[PBE] Ti3SiO8 (C2/m): hole eff. mass (directional harmonic avg.) = 2.193 m0
[LDA] ordered CsCdSbSe0.5S2.5 (Cm): hole eff. mass (directional harmonic avg.) = 0.611 m0
[PBE] ordered Sn0.25Ge0.5Si0.25O2 (Pmmm), +1% [010] uniaxial strain: hole eff. mass (directional harmonic avg.) = 1.566 m0, total energy per atom referenced to zero strain = 1.006 meV/atom, uniaxial stress σ (positive in tension) = 3.583 GPa
[SCAN] AgAsS2 (R-3m): hole eff. mass (directional harmonic avg.) = 0.268 m0
[PBEsol] ordered In0.5Ga0.5P (Cm), external pressure of 1.5 GPa: hole eff. mass (directional harmonic avg.) = 0.180 m0
[rSCAN] BiScO3 (bismuth scandium oxide) (P3m1) (remark: doubtful): hole eff. mass (directional harmonic avg.) = 0.520 m0
[r2SCAN] lanthanum scandium aluminum oxide (La2ScAlO6) (C2/m), biaxially strained by +3% in the (100) plane: hole eff. mass (directional harmonic avg.) = 1.649 m0, total energy per atom referenced to zero strain = 22.75 meV/atom, ⟨σ_∥⟩ (tension positive) = 9.931 GPa
[GLLB-SC] defect chalcopyrite cadmium gallium telluride (I-4): hole eff. mass (directional harmonic avg.) = 0.260 m0
[PBEsol] MgZn4O5 (R3m), +0.5% biaxial strain in the (0001) plane: hole eff. mass (directional harmonic avg.) = 0.539 m0, total energy per atom referenced to zero strain = 0.436 meV/atom, ⟨σ_∥⟩ (tension positive) = 1.235 GPa
[PBE] ordered Mg0.5Zn0.5In2O4 (F-43m), biaxially strained by -2% in the (001) plane (remark: doubtful): hole eff. mass (directional harmonic avg.) = 4.375 m0
[r2SCAN+D3(BJ)] strontium calcium fluoride (SrCa2F6) (I4/mmm), biaxially strained by +1% in the (001) plane: hole eff. mass (directional harmonic avg.) = 2.094 m0, total energy per atom referenced to zero strain = 1.500 meV/atom, ⟨σ_∥⟩ (tension positive) = 1.679 GPa
[PBE] ordered AlTa0.5Nb0.5O4 (Cm), (001) in-plane biaxial strain of -3%, no out-of-plane cell relaxation (remark: doubtful): hole eff. mass (directional harmonic avg.) = 1.287 m0
[PBE] Mg2ZnO3 (C2/m), -2% biaxial strain in the (010) plane: hole eff. mass (directional harmonic avg.) = 1.348 m0, total energy per atom referenced to zero strain = 8.811 meV/atom, ⟨σ_∥⟩ (tension positive) = -7.126 GPa
[TPSS] LaNbO4 (lanthanum orthoniobate) (P-4m2): hole eff. mass (directional harmonic avg.) = 9.181 m0
[rev-vdW-DF2] gallium aluminum selenide (GaAlSe3) (C2/m) (remark: doubtful: the gap is so narrow that the bands may be inverted): hole eff. mass (directional harmonic avg.) = 0.393 m0
[GFN1-xTB (tight binding)] B2NP (R3m): hole eff. mass (directional harmonic avg.) = 0.321 m0, modulus of rigidity (Hill average) = 170.8 GPa, Hill-averaged Young's modulus = 404.6 GPa, c11 = 412.3 GPa, c12 = 83.90 GPa
[PBEsol] scandium silver copper chloride (Sc2AgCuCl8) (P-4), biaxially strained by +1.5% in the (110) plane (remark: doubtful): hole eff. mass (directional harmonic avg.) = 5.715 m0
[LDA] ordered Sc0.5In0.5N (C2/m): hole eff. mass (directional harmonic avg.) = 0.523 m0
[LAK] MgCrO4 (magnesium chromate(VI)) (I4_1/amd): hole eff. mass (directional harmonic avg.) = 3.344 m0
[optB88-vdW] β-lutetium disilicate, biaxially strained by +1% in the (001) plane (remark: doubtful): hole eff. mass (directional harmonic avg.) = 2.539 m0
[rev-vdW-DF2] B2Se3 (diboron triselenide) (R-3c): hole eff. mass (directional harmonic avg.) = 0.457 m0
[PBE] HInO2 (Pmn2_1), biaxially strained by -2.4% in the (001) plane (remark: doubtful): hole eff. mass (directional harmonic avg.) = 1.626 m0
[revPBE+D3(BJ)] copper lead oxide (Cu2PbO2) (C2/c), biaxially strained by -2.25% in the (001) plane (remark: doubtful): hole eff. mass (directional harmonic avg.) = 1.637 m0
[PBE+D4] alpha-disodium disulfide, -1% [1-100] uniaxial strain: hole eff. mass (directional harmonic avg.) = 1.062 m0